Calculated properties

PBEsol run on IrPdCuAl (space group F-43m, No. 216), +1% [110] uniaxial strain finished: computed band gap = 0.00 eV
PBEsol run on Pb2SbI (space group R-3m, No. 166) (remark: without LO-TO splitting) finished: highest Γ-point phonon frequency = 109 cm^-1
r2SCAN run on LiSrCuF6 (space group P312), +2.25% uniaxial strain along [1-100], other dimensions held finished: wavenumber of the lowest-lying optical phonon at the Brillouin zone centre (negative if imaginary) = 86.28 cm^-1
r2SCAN run on Si2Ge3C (space group Imm2, No. 44), (001) biaxial strain, ε = -0.5% finished: length of lattice vector a = 3.663 Å, b = 11.06 Å, c = 5.259 Å, mass per unit volume = 4.459 g/cm^3, ⟨dNN⟩ = 2.137 Å, min. Ge–1NN distance = 1.997 Å
LDA run on Ti2Rh2CoNi3 (space group Fmmm, No. 69) (remark: doubtful: it includes the strain energy of another functional's geometry) finished: alloy formation enthalpy from the P4/mmm parent compounds TiRhCo2 and TiRhNi2 = 15.89 meV/atom
r2SCAN run on SrCu (space group Cmcm, No. 63) (remark: without LO-TO splitting) finished: highest Γ-point phonon frequency = 166 cm^-1
r2SCAN+SOC run on HgZnPb2Bi4 (space group I-4, No. 82) finished: mean density of states in a window of roughly ±0.2 eV centred on EF = 0.181 states/eV per atom
HISS run on MgZn3Ge4As8 (space group P1, No. 1) finished: volume per atom = 22.8 Å^3/atom
r2SCAN run on ScGa2AlN4 (space group P-4m2, No. 115), (110) biaxial strain, ε = -3% finished: length of lattice vector a = 3.238 Å, c = 8.851 Å, mass per unit volume = 4.795 g/cm^3, ⟨dNN⟩ = 1.942 Å, min. N–1NN distance = 1.891 Å, d_max from N to its first coordination shell = 2.054 Å
PBEsol run on MgCoO2 (space group P4/mmm, No. 123) (remark: not the ground state) finished: mean density of states in a window of roughly ±0.2 eV centred on EF = 0.986 states/eV per atom, average Fermi velocity = 1.668 10⁵ m/s, spin polarization P close to the Fermi level = -67.92 %, polycrystalline shear modulus in the Voigt-Reuss-Hill approximation = 74.32 GPa, VRH Young's modulus = 193.8 GPa, elastic constant C11 = 236.2 GPa
PET-OMAD-S (machine-learned potential) run on CaBa3 (space group Fm-3m) finished: B0 = 10 GPa
AM05 run on Ba2SrNBi (space group P4/mmm, No. 123) finished: volume per atom = 31.5 Å^3/atom